According to HSEsol, Ag1 Al3 Ba2 Tl4 in #115 (remark: without LO-TO splitting) has a top optical phonon of 261 cm-1. At the HSE06+D3 level, C1 Se2 in #136 (remark: without LO-TO splitting) shows a top optical phonon of 1315 cm-1. At the MACE-MPA-0 (machine-learned potential) level, HfTaGe in I4/mmm (remark: without LO-TO splitting) shows a top optical phonon of 225 cm-1. According to DFT-r2SCAN, Li2 O4 U1 in #65 (remark: without LO-TO splitting) has a top optical phonon of 718 cm-1. According to PET-OMat-S (machine-learned potential), O3 V1 Zn1 in #148 (remark: without LO-TO splitting) has a top optical phonon of 782 cm-1. At the PET-MAD-S 1.6 (machine-learned potential) level, Br2 Cl4 Cs2 Te1 in #139 (remark: without LO-TO splitting) shows a top optical phonon of 265 cm-1. At the PET-MAD-S 1.6 (machine-learned potential) level, BaCaPCl in R3m (remark: without LO-TO splitting) shows a top optical phonon of 257 cm-1. According to SevenNet-0 (machine-learned potential), Ba1 O3 Zn2 in #71 (remark: without LO-TO splitting) has a top optical phonon of 505 cm-1. At the MACE-MPA-0 (machine-learned potential) level, ordered In$_{2.5}$Ga$_{0.5}$Se$_{4}$ in #82 (remark: without LO-TO splitting) shows a top optical phonon of 216 cm-1. At the DFT-PBEsol level, Co1 Cu2 Nb1 in #123 (remark: without LO-TO splitting) shows a top optical phonon of 247 cm-1. According to EAM (force field), Cu1 Pt1 Zr4 in #97 (remark: without LO-TO splitting) has a top optical phonon of 226 cm-1. According to PET-OMat-S (machine-learned potential), Au1 Mn5 Pt4 in #123 (remark: not the ground state; without LO-TO splitting) has a top optical phonon of 241 cm-1. According to PET-OMat-S (machine-learned potential), ordered In$_{0.75}$Al$_{0.25}$P$_{0.375}$As$_{0.625}$ in #160 (remark: without LO-TO splitting) has a top optical phonon of 412 cm-1. According to r2SCAN+D3(BJ)-ATM, H$_{8}$NC$_{3}$Cl in #14 (+2.4% uniaxial strain along [010], other dimensions held) (remark: without LO-TO splitting) has a top optical phonon of 3143 cm-1. At the DFT-r2SCAN level, Cu1 Fe2 Si1 in #225 (remark: doubtful; without LO-TO splitting) shows a top optical phonon of 309 cm-1. At the HSE03 level, Cd2 Ti1 Zn1 in #123 (remark: without LO-TO splitting) shows a top optical phonon of 225 cm-1. According to PET-OMat-S (machine-learned potential), Fe2 Mn1 Pd2 Pt1 in #12 (remark: without LO-TO splitting) has a top optical phonon of 226 cm-1. At the PET-OMat-S (machine-learned potential) level, NiPt2PdSi4 in Pm (remark: without LO-TO splitting) shows a top optical phonon of 412 cm-1. According to MACE-MPA-0 (machine-learned potential), Al5 Fe4 Pd1 in #123 (remark: without LO-TO splitting) has a top optical phonon of 322 cm-1. According to DFT-PBEsol, Cr1 In12 in #204 (remark: not the ground state; without LO-TO splitting) has a top optical phonon of 125 cm-1. At the DFT-PBEsol level, Mg5 S4 Te2 Zn1 in #156 (remark: without LO-TO splitting) shows a top optical phonon of 385 cm-1. At the SevenNet-0 (machine-learned potential) level, Co7 Pd2 Y3 in #166 (remark: without LO-TO splitting) shows a top optical phonon of 253 cm-1. At the HSE06+D3 level, C$_{2}$H$_{4}$P$_{4}$ in #9 (at 1.5 GPa) (remark: without LO-TO splitting) shows a top optical phonon of 3132 cm-1. At the SevenNet-0 (machine-learned potential) level, Ag1 Cu1 Rh6 in #12 (remark: without LO-TO splitting) shows a top optical phonon of 193 cm-1.